Simulation summary

Q: What does DFT (r2SCAN) give for BaInAl (C2/m)?
A: The electrons per atom (filled shells, Ba 5p) is 5.9, the band centre from the Fermi level (filled shells, Ba 5p) is -14.19 eV, the electrons per atom (filled shells, In 5s) is 1.2, the band centre from the Fermi level (filled shells, In 5s) is -5.78 eV, the electrons per atom (filled shells, In 5p) is 2.5 and the band centre from the Fermi level (filled shells, In 5p) is -2.36 eV.

Task: estimate the DFT (r2SCAN) result for Rb5KF7 (Cmcm).
Answer: electrons per atom (filled shells, Rb 4p) 6.0, band centre from the valence band top (filled shells, Rb 4p) -7.73 eV, electrons per atom (filled shells, K 3p) 6.0, band centre from the valence band top (filled shells, K 3p) -10.07 eV, electrons per atom (filled shells, F 2p) 5.7 and band centre from the valence band top (filled shells, F 2p) -0.92 eV

Q: What does DFT (r2SCAN) give for K3TcO4 (Pmn2_1)?
A: The electrons per atom (filled shells, K 3p) is 5.9, the band centre from the valence band top (filled shells, K 3p) is -14.09 eV, the electrons per atom (filled shells, Tc 4d) is 4.6, the band centre from the valence band top (filled shells, Tc 4d) is -4.89 eV, the electrons per atom (filled shells, O 2p) is 4.9 and the band centre from the valence band top (filled shells, O 2p) is -3.94 eV.

Q: What does DFT (r2SCAN) give for Ba2Mg3Ga (R-3m)?
A: The electrons per atom (filled shells, Ba 5p) is 6.0, the band centre from the Fermi level (filled shells, Ba 5p) is -13.98 eV, the electrons per atom (filled shells, Ga 4s) is 1.8, the band centre from the Fermi level (filled shells, Ga 4s) is -5.54 eV, the electrons per atom (filled shells, Ga 4p) is 3.3 and the band centre from the Fermi level (filled shells, Ga 4p) is -1.36 eV.

Q: What does DFT (r2SCAN) give for BaAgGe (Pmma)?
A: The electrons per atom (filled shells, Ba 5p) is 6.0, the band centre from the Fermi level (filled shells, Ba 5p) is -13.92 eV, the electrons per atom (filled shells, Ag 4d) is 9.9, the band centre from the Fermi level (filled shells, Ag 4d) is -4.89 eV, the electrons per atom (filled shells, Ge 4s) is 1.6 and the band centre from the Fermi level (filled shells, Ge 4s) is -8.35 eV.

Q: What does r2SCAN+rVV10 give for AgScTe2 (P-42_1m)?
A: The electrons per atom (filled shells, Ag 4d) is 9.9, the band centre from the valence band top (filled shells, Ag 4d) is -4.54 eV, the electrons per atom (filled shells, Sc 3d) is 1.7, the band centre from the valence band top (filled shells, Sc 3d) is -2.74 eV, the electrons per atom (filled shells, Te 5s) is 1.8 and the band centre from the valence band top (filled shells, Te 5s) is -11.50 eV.

Q: What does DFT (r2SCAN) give for Y3ScPd2 (Immm)?
A: The electrons per atom (filled shells, Y 4d) is 2.0, the band centre from the Fermi level (filled shells, Y 4d) is -1.61 eV, the electrons per atom (filled shells, Sc 3d) is 1.7, the band centre from the Fermi level (filled shells, Sc 3d) is -1.68 eV, the electrons per atom (filled shells, Pd 4d) is 9.3 and the band centre from the Fermi level (filled shells, Pd 4d) is -3.55 eV.

Task: estimate the r2SCAN+rVV10 result for BaAu2Te2S6 (P-1).
Answer: electrons per atom (filled shells, Te 5p) 3.1, electrons per atom (filled shells, S 3p) 4.7 and band centre from the valence band top (filled shells, S 3p) -2.34 eV

Q: What does DFT (r2SCAN) give for Au7Al2Sn2 (P-1)?
A: The electrons per atom (filled shells, Sn 5p) is 2.6 and the band centre from the Fermi level (filled shells, Sn 5p) is -3.60 eV.

Task: estimate the r2SCAN+U+rVV10 result for CuAl2(SeO3)4 (P2_1/c).
Answer: electrons per atom (filled shells, O 2p) 4.9 and band centre from the valence band top (filled shells, O 2p) -3.09 eV

Q: What does DFT (r2SCAN) give for Y3CuSe2 (C2/m)?
A: The electrons per atom (filled shells, Y 4d) is 2.2, the band centre from the Fermi level (filled shells, Y 4d) is -2.67 eV, the electrons per atom (filled shells, Cu 3d) is 9.7, the band centre from the Fermi level (filled shells, Cu 3d) is -3.32 eV, the electrons per atom (filled shells, Se 4p) is 4.6 and the band centre from the Fermi level (filled shells, Se 4p) is -4.67 eV.

Task: estimate the DFT (r2SCAN) result for AuGaCr4S8 (F-43m).
Answer: electrons per atom (filled shells, Au 5d) 9.5, band centre from the valence band top (filled shells, Au 5d) -3.34 eV, electrons per atom (filled shells, Ga 4s) 1.0, band centre from the valence band top (filled shells, Ga 4s) -8.28 eV, electrons per atom (filled shells, Ga 4p) 1.6 and electrons per atom (filled shells, Cr 3d) 4.7